compound, case, method, remark, E_form(q = +2) [eV], E_form(q = +1) [eV]
interstitial O near the interface of SiO2 on GaN(1-100), "5.4 Å into the GaN from interface 1, bonded to 4 Ga at charge +2, bonded to 1 Ga + 1 N at charge 0, Fermi level at the VBM of GaN, against O2 molecules", HISS, one site in one model; includes a wider rearrangement of the stack; the defect moves or rebonds away from this site; not checked against measurements, -1.85, -0.26